{"compound": "ordered Ta0.5Nb0.5Cr2", "space_group": "I-4m2", "method": "RPA@r²SCAN", "ΔE_mix vs. Fd-3m TaCr2 and Fd-3m NbCr2 [meV/atom]": 0.146}